Calculated properties

Crystal; Case; Method; Remark; Log10 of the rate constant of the reaction from the adsorbed state in s⁻¹ (250 °C)
clean (100)-oriented TiN surface; "reaction GaCl3 → GaCl2* + Cl* at a full inhibitor layer of butanethiol (bound by BuSH → C4H9S* + ½ H2; 5.6 per nm²), less one molecule per cell,, 1.78 nm² slab cell, gas phase at 10 Pa"; transition-state theory on optB88-vdW//r²SCAN+rVV10; "not checked against measurements; from a constrained structure, not a true saddle; other bonds change too; the reference layer relaxed to a lower form; the top may be a constrained point on the way into the layer; with estimated vibrations"; 6.6